DFT results

r²SCAN-D4/SMD//B3LYP-D4 predicts that the aqueous cleavage of the Si-Ge bond of SiH2(OH)-GeH3 (a cluster model of SiGe) by HF2⁻ with NH4⁺ (3 further explicit waters, etchant at 1 mol/L, its parts already together, associative path) (remark: this method missed its lab check; the change with temperature is unreliable; ωB97M-V's barriers for Ge and SiGe are far above those from measured etch rates) has a log10 of the Eyring rate per bond in s⁻¹ (80 °C, 1 mol/L of preassociated etchant) of 3.8.

RPBE on r²SCAN geometries predicts that one impact of a neutral 25 eV Ne atom on pristine monoclinic HfO₂(1̄11) (perpendicular impact, aimed 0.80 Å laterally from an O atom 1.2 Å beneath the top and 1.59 Å from a Hf atom 1.2 Å beneath the top, 0 K slab, at the instant of greatest force on the projectile) (remark: not checked against measurements; one trajectory, not a mean) has a potential energy (relative to the slab at rest and the projectile far away) of 11.39 eV.

HSE06 on r²SCAN geometries gives an O atom (bonded to 2 In, 1 Ga and 1 Zn; 3.04 Å from the defect) at interstitial H (charge -1; as H on metal; nearest metals In at 1.9 Å, In at 2.1 Å, Zn at 2.7 Å, Zn at 2.9 Å and In at 3.1 Å) in amorphous indium gallium zinc oxide with an atomic ratio of In:Ga:Zn = 5:1:6 (remark: such values missed their lab check; a learned potential made the glass; usually not the lowest form at this charge) a quadrupole coupling C_Q of ¹⁷O of -2.35 MHz.

DD-r²SCAN gives Ge on Zn's site in zinc-blende ZnSe (F-43m) (net spin 1 μB at charge +1 and 0 μB at charge 0) a transition level above valence band (+1/0) of 1.46 eV and a transition level below conduction band (+1/0) of 1.35 eV.